DFT results

Calculations on the band of the Si-H stretch of SiH bonded to three Si (one mode per cell) at the reacting site after the step GeH4(g) → GeH3* + H* (at neighbouring atoms of two dimers in one row (bare Si and bare Ge)) on adsorbate-free Si(001)-(2x1) (2.4 nm² surface cell) with r2SCAN+rVV10 (remark: the product may have lower forms) yield a mean internuclear distance r of the bonds taking part in the stretch of 1.494 Å and a bond-parallel Cartesian force constant k∥ between the two bonded atoms of 15.9 eV/Å².
With rev-vdW-DF2, we obtain for the band of the Si-O stretch of OH bonded to Si (mixed with the motion of the slab's own bonds; the lower in wavenumber of 2 such; one mode per cell) at the reacting site after the step O-H* + SiMe2(NMe2)2 → O-SiMe2(NMe2)* + HNMe2 on α-cristobalite SiO₂(101) surface with 4.9 single silanol groups per nm² (1.6 nm² surface cell) (remark: the product may have lower forms) a mean internuclear distance r of the bonds taking part in the stretch of 1.646 Å.